Calculated properties

We ran PBEsol+D3(BJ) on PbBe3TeSSe2 (Cm) and found that its formation energy is -0.43 eV/atom.
We ran r²SCAN on SrLa2Te2F4 (I4/mmm) and found that its formation energy is -3.42 eV/atom.